Computed values

According to r2SCAN+rVV10 with HSE06 band edges, monoclinic V<sub>2</sub>O<sub>5</sub>(001) with a tetragonal RbAlF<sub>4</sub>(100) overlayer has a valence offset (film less substrate) of -0.238 eV and a conduction offset (film less substrate) of 6.59 eV. At the r2SCAN+rVV10 with HSE06 band edges level, tetragonal BiOBr(001) with a cubic SrF<sub>2</sub>(110) overlayer shows a valence offset (film less substrate) of -0.894 eV and a conduction offset (film less substrate) of 5.38 eV. According to r2SCAN+rVV10 with HSE06 band edges, C49 HfGe<sub>2</sub>(010) on a cubic CdF<sub>2</sub>(110) substrate (remark: this method failed a lab check: a barrier's change between two metals on one substrate) has an electron barrier of -0.0519 eV and a hole barrier of 5.28 eV. At the r2SCAN+rVV10 level, Fm-3m LuS(100) on Fm-3m SrO(100), fit 2 shows a shortest distance across of 2.05 Å and an interface dipole of 1.65 eV. At the r2SCAN+rVV10 level, hexagonal ZnO(0001)B grown on rhombohedral MoS<sub>2</sub>(0001), lattice match 2 shows a work of separation of 0.666 J/m², a shortest distance across of 2.26 Å and an interface dipole of 0.243 eV. According to r2SCAN+rVV10 with HSE06 band edges, trigonal InSiTe<sub>3</sub>(0001) with a cubic ThO<sub>2</sub>(111) overlayer has a valence offset (film less substrate) of -1.04 eV and a conduction offset (film less substrate) of 4.12 eV. At the r2SCAN+rVV10 with HSE06 band edges level, cubic RuSi(100) with a NaCl-type NaI(100) overlayer shows a valence offset (film less substrate) of -1.94 eV and a conduction offset (film less substrate) of 1.83 eV. At the r2SCAN+rVV10 with HSE06 band edges level, hexagonal Ru(0001) on an orthorhombic YAlO<sub>3</sub>(110) substrate (remark: this method failed a lab check: a barrier's change between two metals on one substrate) shows an electron barrier of 3.44 eV and a hole barrier of 3.92 eV. According to r2SCAN+rVV10, GdFeO3-type SrRuO<sub>3</sub>(100) grown on cubic BP(110) (remark: this method failed a lab check: work of separation) has a work of separation of 2.61 J/m². At the r2SCAN+rVV10 with HSE06 band edges level, Fm-3m K2O(111) on I41/amd BaCu2O2(112), fit 2 shows a valence offset (film less substrate) of 1.55 eV and a conduction offset (film less substrate) of 2.18 eV. At the r2SCAN+rVV10 level, P63/mmc NbSe2(0001) on Cmcm NbB(001) shows a work of separation of 1.86 J/m², a shortest distance across of 2.60 Å and a contact potential of 2.39 eV. At the r2SCAN+rVV10 level, 1L-MoO<sub>3</sub>/1L-BiOBr shows a binding energy of 7.98 meV/Å², a spacing of 3.02 Å and an interface dipole of -0.0662 eV. At the HSE06 + SOC level, the junction between Ga<sub>0.4375</sub>In<sub>0.5625</sub>As and AlSb<sub>0.125</sub>As<sub>0.875</sub>, coherently strained to (001)-oriented InP shows an electron barrier from the first layer into the second of 0.673 eV, a hole barrier from the first layer into the second of 0.263 eV, a theoretical first layer's gap of 0.601 eV and a theoretical second layer's gap of 1.54 eV. At the DFT (PBEsol) level, monoclinic YBiHf<sub>2</sub>O<sub>8</sub> (space group #3) shows a bulk modulus of 85 GPa. At the r2SCAN meta-GGA level, BaCuSi2BS7 (space group P31) shows a bulk modulus of 54 GPa. According to DFT (PBEsol), orthorhombic YBe<sub>2</sub>C<sub>4</sub> (space group #63) has a volume of 12.1 Å³/atom. At the r2SCAN+rVV10 level, the ML PtTe<sub>2</sub>/NiSi<sub>2</sub>(110) interface shows a unrelaxed work of separation of 0.630 J/m², a spacing of 2.58 Å, a work function of the contact of 4.76 eV and a change of vacuum level on adding the sheet of -0.184 eV. According to r2SCAN+rVV10 with HSE06 band edges, trigonal AlPO<sub>4</sub>(0001) with a cubic CdF<sub>2</sub>(111) overlayer has a valence offset (film less substrate) of -2.13 eV and a conduction offset (film less substrate) of -4.75 eV. According to r2SCAN meta-GGA, the amorphous SiO<sub>2</sub>/HfO<sub>2</sub> interface modified by a layer of tin oxide (remark: a learned potential made the glass) has an added thickness of 2.79 Å and an energy per cation from its crystalline oxide of 0.857 eV. At the r2SCAN+rVV10 level, Pm-3m BaMoO3(100) on Fm-3m MgO(100) shows a shortest distance across of 2.13 Å and an interface dipole of 0.537 eV. According to HSE06 hybrid DFT, ScAlO<sub>3</sub> perovskite (space group #62) has a theoretical band gap of 6.57 eV. According to r2SCAN+rVV10 with HSE06 band edges, trigonal CaMg<sub>2</sub>N<sub>2</sub>(10-11) with a cubic CaO(100) overlayer has a valence offset (film less substrate) of -1.91 eV and a conduction offset (film less substrate) of 0.0935 eV. At the r2SCAN+rVV10 with HSE06 band edges level, rhombohedral HgIn(01-12) on an antifluorite K<sub>2</sub>Te(111) substrate (remark: this method failed a lab check: a barrier's change between two metals on one substrate) shows an electron barrier of 0.940 eV and a hole barrier of 1.84 eV. According to r2SCAN+rVV10 with HSE06 band edges, 1L-MoTe<sub>2</sub>/1L-TiNBr (remark: unreliable, as it has next to no gap; this method failed a lab check: barrier for holes) has a hole barrier from the lower sheet into the upper of -0.849 eV.